Computed values

According to HSE06 on r2SCAN geometries, an H atom (neighbours In at 1.85 Å (which has 4 O); nearest O at 2.55 and 2.62 Å) with the most spin in its sphere at interstitial H (charge 0; as H on metal; nearest metals In at 1.8 Å, Ga at 3.0 Å, Ga at 3.6 Å, Zn at 3.6 Å and Zn at 4.3 Å) in amorphous InGaZnO4 of low density (4.75 g/cm³) (remark: a learned potential made the glass; the structure isn't a minimum in HSE06; this form is never the stable one in HSE06) has a s-channel spin population in the atom's projector augmented-wave sphere of 0.256 electrons.